Simulation summary

formula  space group  case  method  remark  result
indium gallium zinc oxide (InGaZnO₄)  P2/m  zinc antisite on the gallium site (ZnGa), chemically ordered cations, lowest-energy relaxed structure in each charge state  HSE06  not checked against measurements  relaxation volume for q = -1, EF at the VBM 2.0 Å3; relaxation volume ΔV_rel of the -1 charge state, Fermi energy at the conduction band edge -1.7 Å3; dΔE_f/dε for (001) in-plane biaxial strain (positive in tension), q = -1, εF = 0 at the VBM -86 meV/%; strain derivative of the defect formation energy under uniaxial tension along [100], charge state -1, Fermi level at the VBM -11 meV/%
amorphous SiO2 with 4.1 OH per nm²  -  reaction O-H* + Ru(PhEt)(Et-chd) → O-Ru(PhEt)(Et-chd·H)* (Ru(PhEt)(Et-chd) = (1-ethyl-1,4-cyclohexadiene)(ethylbenzene)ruthenium) at a full inhibitor layer of (dimethylamino)trimethylsilane (bound by SiMe3(NMe2) + H* → SiC3H9* + C2H7N; 2.8 per nm²), 1.45 nm² cell  optB88-vdW//r2SCAN+rVV10  not checked against measurements; a spectator ligand has slipped on or left its metal; one patch of a glass that a learned potential made; the slab has a lower form  energy change of reaction from isolated reactants to adsorbed products 1.85 eV